We ran r²SCAN on SrCaMoAgO6 (Cm) and found that its mean atomic volume is 13.4 A^3/atom.